| compound | space group | case | functional | result |
|---|---|---|---|---|
| MnPtNi6 | No. 123 | ε_[110] = -1%, uniaxial | MACE-MPA-0 (machine-learned potential) | energy relative to the unstrained cell 0.988 meV/atom; uniaxial stress, positive in tension -2.724 GPa |
| RbOs2O6 beta-pyrochlore | - | - | GGA-PBEsol | density of states within about 0.4 eV of the Fermi level 0.612 states/eV per atom |